rev-vdW-DF2 predicts that a single Pt-for-Ir substitution 0.3 Å under the mixed Al–Ir termination of IrAl(110) (remark: this method missed its lab check on pure metals) has a substitution energy (Pt taken from solid Pt, Ir returned to solid Ir) of -0.66 eV and a segregation energy (from the like site 4.4 Å deep, negative if this site is favored) of -0.84 eV.
DFT (PBEsol) predicts that LuIr3B2 (P6/mmm, hexagonal) (remark: not checked against measurements; the phonons aren't converged; the lattice has imaginary phonons at 295 K in one or more functionals) has a product ρλ of resistivity and mean free path (constant mean free path, along a) of 26.8 ×10⁻¹⁶ Ω m², a product ρλ of resistivity and mean free path (constant mean free path, along c) of 7.93 ×10⁻¹⁶ Ω m² and a product ρλ of resistivity and mean free path (constant mean free path, averaged over directions) of 14.9 ×10⁻¹⁶ Ω m².
DD-r2SCAN predicts that a complex of a niobium-for-hafnium substitution and an oxygen vacancy defect in monoclinic hafnium oxide (4-fold Hf-coordinated O site, mean distance 2.20 Å, total magnetic moment 0 μB for q = +1 and 1 μB for q = 0) (remark: such values missed their lab check) has a vertical emission energy if radiative (electron capture at charge +1) of 1.46 eV and a vertical photoionization energy (electron release from charge 0) of 3.19 eV.
rev-vdW-DF2 on r2SCAN+rVV10 geometries gives the reaction Si-CH3 + NH3 → Si-NH2 + CH4 of one molecule with one Si-CH3 bond in amorphous carbon-doped silicon oxide (SiCOH) with a methyl/Si molar ratio of unity (represented by Si22C22O33H66) (at a typical Si–C linkage of 1.84 Å, target Si bonded to 3 O and 1 C, leaving C to 3 H and 1 Si, with Si–C–X angles of 109°, 111° and 113°) (remark: barely checked against measurements; the glass is a bond-switching model; probably about 0.2 eV too low, to judge by coupled cluster on molecules) a transition-state energy (relative to the free gas and the empty glass) of 2.25 eV.
rev-vdW-DF2//r2SCAN+rVV10 gives the reaction Mo(CO)6 → Mo(CO)5* + CO on amorphous SiO2 slab bearing 4.1 surface Si-CH3 groups per nm² (1.45 nm² surface unit cell) (remark: r2SCAN+rVV10 missed its lab check on barriers; may include the release of crowding strain; one patch of a glass that a learned potential made; the slab may have a lower form) an activation barrier (from the adsorbed state) of 1.36 eV and a transition-state energy (relative to the separated reactants) of 0.90 eV.
LAK with a full core hole on r2SCAN geometries gives a hydroxyl's O at interstitial H (charge +1) in amorphous In-Ga-Zn oxide (In:Ga:Zn = 1:2:1) (remark: such values missed their lab check; a learned potential made the glass; some sites include a lasting rearrangement of the glass) an onset of the O K-edge absorption (where the cross-section reaches 0.25 Mb, with 1 eV broadening, calibrated to ZnO's measured peak, mean over 15 sites) of 533.69 eV, an onset of the O K-edge absorption (where the cross-section reaches 0.25 Mb, with 1 eV broadening, calibrated to ZnO's measured peak, lowest of 15 sites) of 532.90 eV, an onset of the O K-edge absorption (where the cross-section reaches 0.25 Mb, with 1 eV broadening, calibrated to ZnO's measured peak, highest of 15 sites) of 534.27 eV, a scatter (1σ) of the onset of the O K-edge absorption (over 15 sites) of 0.44 eV, a centroid of the O K-edge absorption (over 528 to 548 eV, with 1 eV broadening, calibrated to ZnO's measured peak, mean over 15 sites) of 539.46 eV and a centroid of the O K-edge absorption (over 528 to 548 eV, with 1 eV broadening, calibrated to ZnO's measured peak, lowest of 15 sites) of 538.95 eV.
optB88-vdW//r2SCAN+rVV10 gives the reaction MoOCl4 → MoOCl3* + Cl* at a full inhibitor layer of butylphosphonic acid (bound by BuPO3H2 → PC4H10O3* + ½ H2; 5.4 per nm²) on bare W(110) (1.48 nm² cell) (remark: not checked against measurements; the inhibitors move aside, over an unknown barrier; the top may be a constrained point on the way into the layer) a transition-state energy (relative to the separated reactants) of -0.69 eV.
LAK on r2SCAN geometries predicts that a Ga atom (bonded to 4 O; 2.40 Å from the defect) at interstitial H (charge -1; as a hydroxyl; nearest metals Ga at 2.4 Å, In at 2.4 Å, Zn at 2.4 Å, In at 2.7 Å and Ga at 3.4 Å) in a-InGaZnO4 cooled at a rate of 3 × 10¹² K/s (remark: such values missed their lab check; a learned potential made the glass; metals trap two of the electrons, and in HSE06 such forms are almost never as stable as charge +1; includes a lasting rearrangement of the glass) has a quadrupole coupling C_Q of ⁷¹Ga of -24.2 MHz.
DFT (r2SCAN) gives a complex of a gallium-for-zinc substitution and a magnesium-for-zinc substitution in wurtzite zinc oxide (in the q = +1 charge state) a Bader charge of O (one atom 1.1 Å from the defect's centre) of -1.36 e, a Bader charge of O (one atom 2.1 Å from the defect's centre) of -1.29 e, a Bader charge of O (mean over 2 atoms 2.5 Å from the defect's centre) of -1.36 e, a Bader charge of Zn (mean over 4 atoms 2.8 Å from the defect's centre) of 1.27 e, a Bader charge of O (mean over 2 atoms 3.0 Å from the defect's centre) of -1.29 e and a Bader charge of O (one atom 3.4 Å from the defect's centre) of -1.36 e.
ωB97X-D3(BJ) gives gaseous AsOCl2 (name: dichlorooxoarsenic) a harmonic wavenumber (mode 1 of 6 in ascending order) of 158 cm-1, a harmonic wavenumber (mode 2 of 6 in ascending order) of 198 cm-1, a harmonic wavenumber (mode 3 of 6 in ascending order) of 222 cm-1, a harmonic wavenumber (mode 4 of 6 in ascending order) of 415 cm-1, a harmonic wavenumber (mode 5 of 6 in ascending order) of 423 cm-1 and a harmonic wavenumber (mode 6 of 6 in ascending order) of 890 cm-1.
HSE06 on r2SCAN geometries predicts that an O atom (of a hydroxyl; neighbours Ga at 1.94 Å (which has 4 O), Zn at 2.06 Å (4 O); H at 0.972 Å; 0.97 Å from the defect) at interstitial H (charge +1; as a hydroxyl; nearest metals Ga at 2.4 Å, Zn at 2.7 Å, Zn at 2.8 Å, Zn at 2.9 Å and Ga at 3.0 Å) in amorphous In-Ga-Zn oxide (In:Ga:Zn = 3:1:1) (remark: such values missed their lab check; a learned potential made the glass; the sign means little, as η is near 1) has a quadrupole coupling C_Q of ¹⁷O of -6.21 MHz and a field-gradient asymmetry η of 0.90.
r2SCAN ΔSCF on r2SCAN+rVV10 geometries gives a Si atom (bonded to 4 O, and to Ru of the surface) of intact adsorbed Si(OEt)4 on RuAl(110) (clean surface) (adsorption density 1.00 nm⁻²) (remark: not checked against measurements; at best metastable, as a reacted form is lower) a core-level Si 2p3/2 binding-energy shift (relative to Si bonded to 4 O in gaseous Si(OEt)4, after adding the adsorbate-free surface's work function) of -1.48 eV, an initial-state part of the Si 2p3/2 shift (relative to Si bonded to 4 O in gaseous Si(OEt)4, after adding the adsorbate-free surface's work function) of 1.42 eV and a final-state (screening) part of the Si 2p3/2 shift (relative to Si bonded to 4 O in gaseous Si(OEt)4, after adding the adsorbate-free surface's work function) of -2.90 eV.
TASK on r2SCAN geometries gives 4H-SiC (P63mc) with Al on 6.25% of the Si sites (3.0×10²¹ cm⁻³) (periodic array of neutral dopants, site beside 4 C (hexagonal), at the undoped r2SCAN lattice, site symmetry 3m, no spin-orbit coupling) (remark: not checked against measurements; another form is close in energy, and other methods may prefer it; the Fermi level is uncertain) a Fermi level below the valence band edge of 0.277 eV and a Fermi level below the conduction band edge of 3.154 eV.
r2SCAN+rVV10 predicts that monoclinic P21/c HfO2 doped with 6.25% Ti on the cation sites (in-plane cell vectors of the polar phase's (111) plane scaled by -3% biaxial strain, own orientation of lowest energy, one special quasi-random Hf30Ti2O64 cell) (remark: not checked against measurements; the monoclinic phase is strongly distorted) has an energy relative to the polar Pca21 film of -24.2 meV per formula unit.
HSE06 on r2SCAN+rVV10 geometries gives ZrO2 in the monoclinic P21/c phase (+3% biaxial strain relative to the polar phase's (101) plane, lowest-energy orientation for this phase) (remark: not checked against measurements) a computed band gap of 5.7 eV.
harmonic transition-state theory on r2SCAN+rVV10//rev-vdW-DF2 predicts that HCl* + * → Cl* + H* on Si-terminated tetragonal MoSi2(112), with * a surface site (remark: the same calculation in rev-vdW-DF2 missed its lab check on barriers) has a log10 of the forward rate constant in s⁻¹ (200 °C) of 9.9, a log10 of the forward rate constant in s⁻¹ (300 °C) of 10.2, a log10 of the forward rate constant in s⁻¹ (400 °C) of 10.4, a log10 of the backward rate constant in s⁻¹ (300 °C, per site at unit coverages) of -5.5 and a log10 of the reaction probability per collision from the gas (300 °C) of -1.5.